MgO (magnesium oxide), platinum incorporated on the magnesium sublattice, charge +1, spin 1/2, about D4h symmetry, nucleus: Mg with 6 O at 2.07 to 2.15 Å, 3.01 Å from the atom with the most spin, mean of 8 alike by DD-PBE0 on HSE06 geometries -> ²⁵Mg quadrupolar coupling constant C_Q 2.30 MHz, spin-up minus spin-down electron count in the atom's Voronoi cell -0.002 electrons